DFT results

When LaSc2Cu (P4/mmm) is calculated with r2SCAN, the imaginary part of the dielectric constant due to interband transitions at 0.5 eV is 43, the imaginary part of the dielectric constant due to interband transitions at 0.75 eV is 30, the imaginary part of the dielectric constant due to interband transitions at 1 eV is 47, the imaginary part of the dielectric constant due to interband transitions at 1.25 eV is 30, the imaginary part of the dielectric constant due to interband transitions at 1.5 eV is 26 and the imaginary part of the dielectric constant due to interband transitions at 2 eV is 19.
When Ir1 Rh1 Ti6 (Cmmm) is calculated with r2SCAN, the imaginary part of the dielectric constant due to interband transitions at 3 eV is 15 and the imaginary part of the dielectric constant due to interband transitions at 5 eV is 11.
When CoGe (cobalt monogermanide) (P6/mmm) is calculated with r2SCAN, the imaginary part of the dielectric constant due to interband transitions at 3 eV is 9.8 and the imaginary part of the dielectric constant due to interband transitions at 5 eV is 13.
When ScMg2Pt2 (Pmmn) is calculated with r2SCAN, the imaginary part of the dielectric constant due to interband transitions at 3 eV is 8.9 and the imaginary part of the dielectric constant due to interband transitions at 5 eV is 5.6.
We ran r2SCAN on Nb5RhIr4 (P4/mmm) and found that its imaginary part of the dielectric constant due to interband transitions at 0.5 eV is 45, its imaginary part of the dielectric constant due to interband transitions at 0.75 eV is 27, its imaginary part of the dielectric constant due to interband transitions at 1 eV is 17, its imaginary part of the dielectric constant due to interband transitions at 1.25 eV is 9.3, its imaginary part of the dielectric constant due to interband transitions at 1.5 eV is 9.5 and its imaginary part of the dielectric constant due to interband transitions at 2 eV is 27.
When SrCu2BSe4 (I-42m) is calculated with r2SCAN, the imaginary part of the dielectric constant due to interband transitions at 0.5 eV is 24, the imaginary part of the dielectric constant due to interband transitions at 0.75 eV is 12, the imaginary part of the dielectric constant due to interband transitions at 1 eV is 3.7, the imaginary part of the dielectric constant due to interband transitions at 1.25 eV is 3.1, the imaginary part of the dielectric constant due to interband transitions at 1.5 eV is 2.3 and the imaginary part of the dielectric constant due to interband transitions at 2 eV is 1.6.
When Rh1 Se4 Y5 (I4/mmm) is calculated with r2SCAN, the imaginary part of the dielectric constant due to interband transitions at 0.5 eV is 44, the imaginary part of the dielectric constant due to interband transitions at 0.75 eV is 34, the imaginary part of the dielectric constant due to interband transitions at 1 eV is 18, the imaginary part of the dielectric constant due to interband transitions at 1.25 eV is 8.5, the imaginary part of the dielectric constant due to interband transitions at 1.5 eV is 4.9 and the imaginary part of the dielectric constant due to interband transitions at 2 eV is 4.7.
When Bi1 P1 Si1 (Cc) is calculated with r2SCAN+rVV10, the imaginary part of the dielectric constant due to interband transitions at 3 eV is 14 and the imaginary part of the dielectric constant due to interband transitions at 5 eV is 14.